Simulation summary

Compound; Symmetry; System; Theory; Remark; Result
LaScNiP2; P63mc; (10-10) surface, 3.5 Å film; PBEsol+DMFT; -; "largest persistent d-electron local moment in the paramagnet 0.134 μB; instantaneous d-shell moment (maximum over sites) 1.010 μB"
CuZrBr6; C2, #5; -; PBEsol+DMFT; -; "largest persistent d-electron local moment in the paramagnet 0.052 μB; instantaneous d-shell moment (maximum over sites) 0.291 μB"
rutile-type IrO2; -; substitutional cobalt on the iridium site, doped with 25% cobalt; PBEsol+DMFT; -; "largest persistent d-electron local moment in the paramagnet 0.134 μB; instantaneous d-shell moment (maximum over sites) 1.230 μB"
CaNi4Sb2; I4/mcm, #140; (100)-oriented surface, 7.6 Å thick film; PBEsol+DMFT; -; "largest persistent d-electron local moment in the paramagnet 0.220 μB; instantaneous d-shell moment (maximum over sites) 0.970 μB; quasiparticle mass renormalization 1.651"
NiAlS2; I-42d; (110) surface, 7.3 Å film; PBEsol+DMFT; -; "largest persistent d-electron local moment in the paramagnet 0.904 μB; instantaneous d-shell moment (maximum over sites) 1.062 μB"
CsCrSe2; R-3m, #166; -; PBEsol+DMFT; -; "largest persistent d-electron local moment in the paramagnet 3.286 μB; instantaneous d-shell moment (maximum over sites) 3.477 μB"
MgVN2; R-3m, #166; (10-10)-oriented surface, 5.8 Å thick film; PBEsol+DMFT; -; "largest persistent d-electron local moment in the paramagnet 1.211 μB; instantaneous d-shell moment (maximum over sites) 2.068 μB; quasiparticle mass renormalization 1.851"
Cr3GaHfSe8; R3m, #160; -; PBEsol+DMFT; -; "largest persistent d-electron local moment in the paramagnet 3.250 μB; instantaneous d-shell moment (maximum over sites) 3.459 μB"
ScPd4Au; Cmmm, #65; -; PBEsol+DMFT; -; "largest persistent d-electron local moment in the paramagnet 0.013 μB; instantaneous d-shell moment (maximum over sites) 0.645 μB; quasiparticle mass renormalization 1.014"
MoCo8; I4/mmm; -; PBEsol+DMFT; -; "largest persistent d-electron local moment in the paramagnet 0.474 μB; instantaneous d-shell moment (maximum over sites) 1.762 μB; quasiparticle mass renormalization 1.809"
MnZn2WO6; R3; neutral Mn-on-Zn antisite (6-fold site), 40-atom cell; PBEsol+DMFT; not the ground state; "largest persistent d-electron local moment in the paramagnet 4.812 μB; instantaneous d-shell moment (maximum over sites) 4.831 μB"
MnZnGa2; P4/mmm, #123; substitutional magnesium on the manganese site, sublattice concentration 1/8; PBEsol+DMFT; -; "largest persistent d-electron local moment in the paramagnet 2.864 μB; instantaneous d-shell moment (maximum over sites) 3.149 μB"
RhMnSe4; P-1, #2; -; PBEsol+DMFT; -; "largest persistent d-electron local moment in the paramagnet 3.099 μB; instantaneous d-shell moment (maximum over sites) 3.347 μB"
MgV2HfO6; R3, #146; -; PBEsol+DMFT; -; "largest persistent d-electron local moment in the paramagnet 1.939 μB; instantaneous d-shell moment (maximum over sites) 2.143 μB"
Pd8CuSi2; Immm, #71; (001)-oriented surface, 5.7 Å thick film; PBEsol+DMFT; -; "largest persistent d-electron local moment in the paramagnet 0.024 μB; instantaneous d-shell moment (maximum over sites) 0.688 μB; quasiparticle mass renormalization 1.016"
SrSi2-type BaSi2; -; substitutional nickel on the silicon site, sublattice concentration 1/16; PBEsol+DMFT; -; "largest persistent d-electron local moment in the paramagnet 0.000 μB; instantaneous d-shell moment (maximum over sites) 0.568 μB"
LaNiSiN; P4/nmm, #129; (100)-oriented surface, 7.6 Å thick film; PBEsol+DMFT; -; "largest persistent d-electron local moment in the paramagnet 0.059 μB; instantaneous d-shell moment (maximum over sites) 0.989 μB; quasiparticle mass renormalization 1.102"
MnRhP; Pnma, #62; (010)-oriented surface, 5.4 Å thick film; PBEsol+DMFT; -; "largest persistent d-electron local moment in the paramagnet 3.591 μB; instantaneous d-shell moment (maximum over sites) 3.726 μB"
CrCo5; C2/m, #12; (100)-oriented surface, 11.0 Å thick film; PBEsol+DMFT; -; "largest persistent d-electron local moment in the paramagnet 0.652 μB; instantaneous d-shell moment (maximum over sites) 2.192 μB; quasiparticle mass renormalization 1.873"
ScCr2AlO6; R3, #146; -; PBEsol+DMFT; -; "largest persistent d-electron local moment in the paramagnet 2.919 μB; instantaneous d-shell moment (maximum over sites) 3.063 μB"
HgCoC4N4Se4; P1, #1; substitutional oxygen on the nitrogen site, sublattice concentration 1/8; PBEsol+DMFT; -; "largest persistent d-electron local moment in the paramagnet 2.752 μB; instantaneous d-shell moment (maximum over sites) 2.818 μB"
Mn2CoZn; -; (110) film, about 8 Å thick, with Mg for the outermost Zn; PBEsol+DMFT; -; "largest persistent d-electron local moment in the paramagnet 3.577 μB; instantaneous d-shell moment (maximum over sites) 3.712 μB"
Fe5Ga3; Cmmm, #65; -; PBEsol+DMFT; -; "largest persistent d-electron local moment in the paramagnet 1.883 μB; instantaneous d-shell moment (maximum over sites) 2.384 μB"
Zr3Ti2Ag; P4/mmm, #123; (110)-oriented surface, 4.3 Å thick film; PBEsol+DMFT; -; "largest persistent d-electron local moment in the paramagnet 0.144 μB; instantaneous d-shell moment (maximum over sites) 1.659 μB; quasiparticle mass renormalization 1.073"
InCoTiSe3; P2_1/m, #11; neutral indium vacancy defect, calculated in a cell of 36 atoms; PBEsol+DMFT; -; "largest persistent d-electron local moment in the paramagnet 0.981 μB; instantaneous d-shell moment (maximum over sites) 1.638 μB"
Ta6OsRu; P4/mmm; -; PBEsol+DMFT; -; "largest persistent d-electron local moment in the paramagnet 0.079 μB; instantaneous d-shell moment (maximum over sites) 1.513 μB; quasiparticle mass renormalization 1.030"
Mg2SiO4; Cmc21; Cr substituting for Mg (4-fold site), 1 in 12; PBEsol+DMFT; -; "largest persistent d-electron local moment in the paramagnet 3.884 μB; instantaneous d-shell moment (maximum over sites) 3.934 μB"
hR24-WB3; -; substitutional vanadium on the tungsten site, doped with 12.5% vanadium; PBEsol+DMFT; -; "largest persistent d-electron local moment in the paramagnet 0.101 μB; instantaneous d-shell moment (maximum over sites) 1.743 μB"
La2PdZnAs2O2; P-4m2, #115; substitutional selenium on the arsenic site, sublattice concentration 1/8; PBEsol+DMFT; -; "largest persistent d-electron local moment in the paramagnet 0.047 μB; instantaneous d-shell moment (maximum over sites) 0.784 μB"
Y2CoAl; P4/mmm, #123; (110)-oriented surface, 7.2 Å thick film; PBEsol+DMFT; -; "largest persistent d-electron local moment in the paramagnet 1.173 μB; instantaneous d-shell moment (maximum over sites) 1.704 μB; quasiparticle mass renormalization 2.248"
RhAl4Ge; I4_1/amd, #141; -; PBEsol+DMFT; -; "largest persistent d-electron local moment in the paramagnet 0.028 μB; instantaneous d-shell moment (maximum over sites) 1.073 μB; quasiparticle mass renormalization 1.006"
L10 NiPt; P4/mmm; Cr substituting for Ni, 1 in 16; PBEsol+DMFT; -; "largest persistent d-electron local moment in the paramagnet 2.655 μB; instantaneous d-shell moment (maximum over sites) 3.148 μB"